{"formula": "hydroxylated (1-102) surface of α-Al2O3, with terminal and bridging OH at 4.1 and 4.1 nm⁻² respectively", "case": "etch step *Al + *OH + HCl(g) → *Al-Cl + H2O(g) (HCl turning OH into H2O), 1.22 nm² slab model", "xc": "rev-vdW-DF2//r²SCAN+rVV10", "remark": "not checked against measurements; a better way to the gas may need less; no saddle was found", "overall reaction barrier, taken as the greatest climb from any state to a later one on the energy profile including desorption [eV]": 1.49}